Calculations on a surface N atom (bonded to 3 Ga, and to Ge of the adsorbate; level with the adsorbate-free surface's top heavy atom) beside reacted GeH4 (split into GeH3 (on N) and H (on Ga)) on bare GaN (10-10) substrate (coverage 1.01 per nm²) with r2SCAN+rVV10 (remark: other products may be lower) yield a d_min(N–Ga) of 1.96 Å, a N-Ga bond length (max) of 2.01 Å and a nitrogen–germanium bond distance to the adsorbate of 1.86 Å.